DFT results

PbSi2Ge3 (No. 20) by LDA (remark: doubtful: it includes the strain energy of another functional's geometry) → energy relative to the C222 ordering -17.28 meV/atom
Al2InGaS6 (aluminum indium gallium sulfide) (No. 146) by SevenNet-0+D3(BJ) (machine-learned potential) → lowest optical-branch frequency at the BZ center (negative for an imaginary mode) 71.73 cm^-1
Ni-Ag compound NiAg (No. 187) by PET-OMat-S (machine-learned potential) → Hill-averaged shear modulus GH 50.71 GPa, Hill Young's modulus EH 134.6 GPa, elastic stiffness c11 212.5 GPa, elastic stiffness c12 105.3 GPa, elastic stiffness c13 76.06 GPa, elastic stiffness c33 225.9 GPa
NiO (nickel oxide), nanosheet, uniaxially strained in-plane by +1.2%, normal to a shortest lattice vector by RPBE → average DOS within approximately ±0.2 eV of the Fermi level 0.628 states/eV per atom, degree of spin polarisation around EF -49.85 %, largest on-site spin moment 1.029 μ_B, strain energy 1.349 meV/atom, uniaxial stress (tension positive) 0.944 N/m
monoclinic Ga2S3 by PBE+D3(BJ) (remark: doubtful) → harmonic average of the effective mass of holes over crystal directions 0.731 mₑ
Fe-Co compound Fe5Co3 (No. 65), (001) biaxial strain, ε = -1.5% by PBE → net magnetization 2.23 μB/atom
LaPd2Ge2 (lanthanum palladium germanide) (No. 139), uniaxial strain ∥ [001]: -3% by revTPSS → average DOS within approximately ±0.2 eV of the Fermi level 0.504 states/eV per atom
RbNaPb2I6 (rubidium sodium lead iodide) (No. 123) by LDA → volume per atom 46.4 Å³/atom
Ti-W-Ru-Co compound TiWRuCo (No. 99) by LDA (VWN) → average DOS within approximately ±0.2 eV of the Fermi level 0.875 states/eV per atom, average band velocity magnitude at EF 2.981 10⁵ m/s, degree of spin polarisation around EF -4.39 %, largest on-site spin moment 0.374 μ_B
rhombohedral FeF3, under biaxial strain of +3% in the (0001) plane, other dimensions fixed by PBE → average nearest-neighbor distance 1.964 Å, distance from iron to the closest atom in its first coordination shell 1.964 Å, longest center-to-vertex distance in the Fe coordination polyhedron 1.964 Å
BaCaZr2O6 (barium calcium zirconium oxide) (No. 123) by RPBE → calculated VBM–CBM gap 3.32 eV
Cs2CuF4 (cesium copper fluoride) (No. 139) by PBE → formation energy -2.22 eV per atom
SrTiO3 (strontium titanium oxide) (No. 38) by GW (G0W0@PBE) → calculated min. direct gap 4.036 eV [expt.: SrTiO3 (cubic perovskite): smallest direct gap 3.75 eV (Γ-Γ)]
Ba2Si3Ge (Imm2), +3% uniaxial strain along [010] by PET-OMat-S (machine-learned potential) → strain energy 3.253 meV/atom, uniaxial tensile stress (negative in compression) 1.347 GPa
Cd4Zn2S3Se3 (No. 156), +4.5% shear, axes [11-20] and [0001] by PBEsol → calculated min. direct gap 0.624 eV
CoNiBr4 (cobalt nickel bromide), nanosheet, biaxial in-plane strain ε = +1.5% by PBE (remark: doubtful) → strain energy 2.791 meV/atom, average in-plane stress σ2D (+ tensile, − compressive) 0.762 N/m